Simulation summary

monoclinic Sn5GeSi2C2 in Cm; LAK (remark: doubtful: it includes the strain energy of another functional's geometry); energy of mixing from Sn5GeSi4 and Sn5GeC4 in the Imm2 structure 76.70 meV/atom